Calculated properties

Ge₅SiN₈ in R3̄m by PET-OMat-S (machine-learned potential) => min. optical phonon freq. at Γ (imag. as negative) 147.2 1/cm